Calculated properties

* Ca<sub>3</sub>KSr<sub>2</sub> (No. 123): PBEsol density ρ 1.924 g/cm^3, average nearest-neighbor distance 4.010 Å, lattice constant a 4.011 Å, cell length c 17.95 Å, average nearest-neighbor distance at the 14-coordinate K site 4.438 Å
* Cs3LaLu2S6 (Cm): PBEsol bulk elastic modulus 44 GPa
* CsIrTe<sub>2</sub> (No. 194): WC electron effective mass m* 0.23 m_e
* InPdZnZr (No. 44): HSE06 V/N 17.8 Å³/atom